At the r²SCAN+D3(BJ) level, BiSbSe3 (C2/m) shows an atomic volume of 28.3 A^3/atom.